AlN, iridium at the aluminum position, charge -2, spin 1, about C3v symmetry, nucleus: N with 3 Al at 1.84 Å and 1 Ir at 2.03 Å, 2.03 Å from the atom with the most spin | r2SCAN on HSE06 geometries | CQ(¹⁴N) 1.49 MHz | ∫(ρ↑ − ρ↓) dV over the atom's Voronoi cell 0.136 electrons
GaN, silver at the gallium position, charge -1, spin 1/2, about C3v symmetry, nucleus: N with 3 Ga at 1.92 to 1.93 Å and 1 Ag at 2.14 Å, with the most spin | r2SCAN on HSE06 geometries | CQ(¹⁴N) 1.84 MHz | ∫(ρ↑ − ρ↓) dV over the atom's Voronoi cell 0.372 electrons
β-N4Si3 (P63/m, hexagonal), rhodium at an interstitial site, charge 0, spin 1/2, about C1 symmetry, nucleus: N with 3 Si at 1.75 to 1.76 Å and 1 Rh at 2.41 Å, 2.41 Å from the atom with the most spin | r2SCAN on HSE06 geometries | CQ(¹⁴N) -1.49 MHz | ∫(ρ↑ − ρ↓) dV over the atom's Voronoi cell 0.067 electrons
h-BN (P63/mmc, hexagonal), defect pair of a boron-on-nitrogen antisite defect and silicon at the boron position, at the measured lattice, charge 0, spin 1/2, about Cs symmetry, nucleus: N with 3 B at 1.43 to 1.46 Å, 2.54 Å from the atom with the most spin, mean of 2 alike | r2SCAN on HSE06 geometries (remark: the sign means little, as η is near 1) | CQ(¹⁴N) 0.58 MHz